[HISS + transition-state theory with r2SCAN prefactors] interstitial H in amorphous InGaZnO4 of low density (4.75 g/cm³), 168-atom sample no. 8 (remark: a learned potential made the glass; the activation energy is too high, to judge by measurements): log10 of the defect's diffusivity in cm²/s (at 100 °C, Fermi level at the conduction band minimum, with trapping at charge -1) = -27.3, log10 of the defect's diffusivity in cm²/s (at 200 °C, Fermi level at the conduction band minimum, with trapping at charge -1) = -22.0, log10 of the defect's diffusivity in cm²/s (at 300 °C, Fermi level at the conduction band minimum, with trapping at charge -1) = -18.5, log10 of the defect's diffusivity in cm²/s (at 400 °C, Fermi level at the conduction band minimum, with trapping at charge -1) = -16.0